First-principles data

Task: estimate the r2SCAN+rVV10 result for CsGa(SeO4)2 (space group #147).
Answer: mass per unit volume 4.29 g/cm^3, energy above the lowest-energy combination of other phases -48 meV/atom and cohesive energy per atom 3.96 eV atom⁻¹

Q: What does r2SCAN+rVV10 give for InSe (space group #140)?
A: The mass per unit volume is 5.88 g/cm^3, the energy above the lowest-energy combination of other phases is 98 meV/atom and the cohesive energy per atom is 3.23 eV atom⁻¹.
Measurements on InSe (phase not stated) find a density of 5.55 g/cm³.

Task: estimate the r2SCAN+rVV10 result for ScVTe2 (space group #164).
Answer: net magnetization 0.62 μB/atom

Task: estimate the r2SCAN+rVV10 result for AgInSi2As4 (space group #82).
Answer: bulk modulus B 73 GPa

Q: What does an optimally tuned hybrid with spin-orbit coupling give for K2In(HF2)S2 (space group #20)?
A: The calculated bandgap energy is 4.08 eV.

Task: estimate the LAK result for TiAs (space group #194).
Answer: calculated bandgap energy 0.00 eV

Q: What does r2SCAN give for HfRe (space group #221)?
A: The mass per unit volume is 17.45 g/cm^3, the energy above the lowest-energy combination of other phases is 20 meV/atom, the cohesive energy per atom is 7.29 eV atom⁻¹ and the electronic DOS g(E_F) is 0.66 per eV per atom.

Q: What does HSE06 give for Zn3BeO4 (space group #31)?
A: The calculated direct band gap is 3.47 eV, the mass per unit volume is 5.37 g/cm^3 and the energy above the lowest-energy combination of other phases is 30 meV/atom.

Q: What does r2SCAN give for Ti9O17 (space group C2/m)?
A: The bulk modulus B is 168 GPa.

Task: estimate the r2SCANh result for CuMg31Ti7NbN32 (space group #1).
Answer: average volume per atom 11.8 Å^3/atom

Q: What does r2SCAN give for Ta16Ni47 (space group #139) (no spin)?
A: The mass per unit volume is 12.28 g/cm^3, the cohesive energy per atom is 5.81 eV atom⁻¹ and the electronic DOS g(E_F) is 0.377 per eV per atom.

Task: estimate the r2SCAN result for a V_Si^{×} center in pyrochlore Sc2Si2O7.
Answer: total magnetic moment difference (cell with one vacancy minus perfect cell) 0.00 μB

Task: estimate the r2SCAN result for the (0 1 0) Cs2GeSe3 surface (space group #12).
Answer: E_surf 0.15 J/m²

Q: What does HSE06 give for MgZnBeTe3 (space group #144)?
A: The calculated direct band gap is 3.21 eV and the calculated E_g (with SOC) is 2.82 eV.

Task: estimate the r2SCAN+rVV10 result for La2SnOS4 (space group Pbam).
Answer: net magnetization 0.00 μB/atom

Q: What does HSE06 give for NaSr5GeSe5 (space group #38)?
A: The calculated direct band gap is 2.12 eV and the calculated E_g (with SOC) is 2.06 eV.

Task: estimate the rev-vdW-DF2 result for Ru11HClO47 (space group P1).
Answer: net magnetization 0.00 μB/atom

Task: estimate the RPA, on RPBE's structures result for the (0001) surface of Pt3Ag5Ga (space group P-3m1) (sites: 1).
Answer: RPA adsorption energy of O 2.02 eV, OH adsorption energy E_ads calculated within the random-phase approximation (RPA) 0.61 eV and E_ads(O) − E_ads(OH) (RPA) 1.41 eV

Q: What does r2SCAN give for Ca3MgCdO5 (space group #107)?
A: The average volume per atom is 12.8 Å^3/atom.

Q: What does r2SCAN give for ScTi5N3 (space group #12)?
A: The mass per unit volume is 4.60 g/cm^3, the energy above the lowest-energy combination of other phases is 43 meV/atom, the cohesive energy per atom is 6.06 eV atom⁻¹ and the electronic DOS g(E_F) is 0.39 per eV per atom.

Q: What does HSE06 give for GdSn22SbO48 (space group #8)?
A: The calculated bandgap energy is 2.78 eV.

Task: estimate the r2SCAN result for the (0 2 1) Ca3SnSe4 surface (space group #65).
Answer: E_surf 0.37 J/m²

Q: What does HSE06 give for LiNdCl4 (space group #88) (remark: 4f levels left out)?
A: The calculated direct band gap is 6.00 eV.

Task: estimate the r2SCAN result for SrCa2GeS4 (space group #6).
Answer: net magnetization 0.00 μB/atom